Simulation summary

formula & space group & functional & remark & formation energy from the elements [eV atom⁻¹] \\
\hline
SrCa3Zr4O12 & P-42m & DFT-HSE06 & - & -3.42 \\
Tl2TeCl2Br4 & C2/m & DFT-HSE06 & - & -0.75 \\
Ta3Pd & Pm-3n & mBEEF & - & -0.21 \\
Hf6MnZn5 & Immm & vdW-DF-cx & doubtful: it includes the strain energy of another functional's geometry & -0.20 \\
Ca3PClI2 & P4/mmm & DFT-PBEsol & - & -1.69 \\
ZrSn3S4Se4 & C2/m & DFT-HSE06 & doubtful: it includes the strain energy of another functional's geometry & -0.64 \\
imiterite Ag2HgS2 & - & PBEsol+D3(BJ) & doubtful: it includes the strain energy of another functional's geometry & -0.15 \\
Mg2HgS3 & Fdd2 & r²SCAN+D3(BJ)-ATM & doubtful: it includes the strain energy of another functional's geometry & -1.22 \\
Be3HgS4 & P-43m & DFT-r2SCAN & - & -0.88 \\
V2Ru2Ga & Cmcm & PET-MAD-S 1.6 (machine-learned potential) & - & -0.40 \\
ordered CuAl0.25Ga0.75O2 & C2/m & DFT-r2SCAN & - & -1.73 \\
LiTlCl4 & C2/m & r²SCAN+D3(BJ) & - & -1.33 \\